DFT results

1. cubic TiMoMn₄ [F4̄3m]: r²SCAN (remark: doubtful: the average over energy may be far from the value at the Fermi level itself, and can even change the other way) density of states within about 0.2 eV of the Fermi level 1.456 states/eV per atom
2. Pt2ZrTeSe5 [Cm]: PBEsol (remark: doubtful) mean electron mass 0.52 m_e
3. Si2CN4 [Aea2], -3% biaxial strain in the (010) plane: PBEsol energy relative to the unstrained cell 12.58 meV/atom, mean in-plane stress, positive in tension -5.099 GPa
4. MoFe2Pt [I-4m2]: TASK (remark: doubtful) density of states within about 0.2 eV of the Fermi level 0.669 states/eV per atom, mean Fermi velocity 2.962 10⁵ m/s, spin polarisation near the Fermi level -10.07 %, largest spin moment on one atom 2.826 μB
5. tetragonal ReNiZn₄Cd₂ [P4/mmm]: MACE-MPA-0 (machine-learned potential) elastic constant C44 68.38 GPa, Poisson's ratio (Hill average) 0.342, longitudinal speed of sound in a polycrystal 4.129 km/s, transverse speed of sound in a polycrystal 2.022 km/s, elastic Debye temperature 272.9 K
6. cubic Cs₂LiRhF₆ [Fm3̄m]: TPSSh computed smallest direct gap 3.478 eV
7. tetragonal Ti₂Ru₂Co₂ZnAl [P4̄m2]: WC density of states within about 0.2 eV of the Fermi level 0.753 states/eV per atom
8. monoclinic BaAl₄O₇ [C2/c]: MACE-MPA-0 (machine-learned potential) bulk modulus 95 GPa